First-principles data

r2SCAN run on m-ZrO2, vacancy-tantalum pair (V_O–Ta_Zr), defect charge -3, O site with CN = 3, host d(O–Zr) = 2.05–2.16 Å (remark: such values missed their lab check, which had only other elements) finished: initial-state Zr 3d binding-energy shift from the perfect crystal (one atom 2.2 Å from the defect's centre) = -2.00 eV, initial-state Zr 3d binding-energy shift from the perfect crystal (one atom 2.3 Å from the defect's centre) = -1.44 eV, initial-state Zr 3d binding-energy shift from the perfect crystal (one atom 3.3 Å from the defect's centre) = -0.89 eV, initial-state Zr 3d binding-energy shift from the perfect crystal (one atom 3.9 Å from the defect's centre) = -0.68 eV, initial-state Zr 3d binding-energy shift from the perfect crystal (one atom 4.9 Å from the defect's centre) = -0.58 eV